Computed values

We ran r2SCAN on Ge substituting for C (site 2 of 3) in Zr4Ta2C5 [C2/m] (1 in 15) and found that its lattice constant a is 5.810 Å, its lattice constant b is 9.839 Å, its cell length c is 5.730 Å, its average distance from the impurity site to the 6 nearest atoms is 2.503 Å and its relative variation of the volume per atom is 3.412 %.
When the AsHfP (100) surface [P4/nmm, #129] (10.7 Å film) is calculated with TASK, the WF is 4.11 eV.
We ran LDA on a neutral missing In atom (VIn) (site 2 of 4) in AlIn₂N₃ [Cm, #8] (36-atom cell) and found that its calculated widest gap in the density of states around EF is 0.273 eV and its calculated energy of the lowest unoccupied state relative to the highest occupied state is 0.000 eV.
When the (110) surface of Y5Cu4Al [P4/mmm] (7.3 Å film) is calculated with PBEsol, the calculated bandgap energy is 0.00 eV.
When a neutral missing Os atom (VOs) in AsHfOs [P31m, #157] (27-atom cell) is calculated with TASK, the N(E) within ~0.4 eV of EF is 0.338 states/eV per atom.
We ran r2SCAN on AlAu₂LaZn [F222, #22] (remark: doubtful: two programs disagree under PBEsol) and found that its lattice constant b is 6.111 Å and its cell length c is 11.29 Å.
When Rh₅W₄Zn [P4/mmm, #123] is calculated with HSE06, the N(E) within ~0.4 eV of EF is 0.393 states/eV per atom.
When the Cu₄Sc₃Si₂ (101̄0) surface [P6̄2m, #189] (11.0 Å film) is calculated with MACE-MPA-0 (machine-learned potential), the surface energy γ is 1.67 J/m^2.